Simulation summary

We ran HSE06 with spin–orbit coupling on electrons in MgAl2Si2 in P-3m1 and found that its peak τ-scaled power factor σS²/τ at 300 K is 12 ×10¹⁰ W/(m K² s), its peak τ-scaled power factor σS²/τ at 600 K is 42 ×10¹⁰ W/(m K² s) and its peak τ-scaled power factor σS²/τ at 900 K is 77 ×10¹⁰ W/(m K² s).